Compound, Symmetry, Case, Functional, Remark, Result
tetragonal LaPtInGa₂, P4/nmm, -, MVS, -, density of states within about 0.4 eV of the Fermi energy 0.414 states/eV per atom
orthorhombic LaCo₂Zn₅, Immm, "neutral lanthanum monovacancy (VLa), 32-atom cell", DFT-PBEsol, -, density of states within about 0.4 eV of the Fermi energy 0.657 states/eV per atom
tetragonal Ag₄Cu, P4/mmm, -, HISS, -, density of states within about 0.4 eV of the Fermi energy 0.231 states/eV per atom
TaNbRu6, P4/mmm, -, DFT-HSE06, -, density of states within about 0.4 eV of the Fermi energy 0.847 states/eV per atom; energy relative to the composition-weighted average of NbRu₃ and TaRu₃ in their Pm3̄m forms -0.679 meV/atom
cubic Rh₂CuSi, Fm3̄m, "zinc at the copper position (ZnCu), 1 in 8", DFT-r2SCAN, -, density of states within about 0.4 eV of the Fermi energy 0.353 states/eV per atom
cubic Pd₁₃Te₃, Fd3̄m, "chlorine at the tellurium position (ClTe) (site 2 of 2), 1 in 6", DFT-HSE06, -, density of states within about 0.4 eV of the Fermi energy 0.404 states/eV per atom
orthorhombic Zr₃Co₄Ge₂Si₂, Immm, -, HISS, -, density of states within about 0.4 eV of the Fermi energy 0.321 states/eV per atom
Ca3LaY3Te8, R-3m, "neutral Ca vacancy, 30-atom cell", DFT-HSE06, -, density of states within about 0.4 eV of the Fermi energy 0.241 states/eV per atom
cubic CuPb₂, Fm3̄m, -, PBEsol+D3, doubtful, density of states within about 0.4 eV of the Fermi energy 0.593 states/eV per atom
cubic ZrRh₂Cu, Fm3̄m, "neutral zirconium monovacancy (VZr), 32-atom cell", WC, -, density of states within about 0.4 eV of the Fermi energy 0.800 states/eV per atom
orthorhombic Y₃WO₇, C222₁, "neutral oxygen monovacancy (VO) (site 2 of 5), 44-atom cell", DFT-HSE06, -, density of states within about 0.4 eV of the Fermi energy 0.001 states/eV per atom
Y6PdBi2, P31m, "neutral Y vacancy (11-fold site), 27-atom cell", r2SCAN+rVV10+SOC, -, density of states within about 0.4 eV of the Fermi energy 1.073 states/eV per atom